First-principles data

Hf3 In1 N2 (P63/mmc, #194) was studied in r2SCAN, where its formation energy per atom equals -1.37 eV atom⁻¹.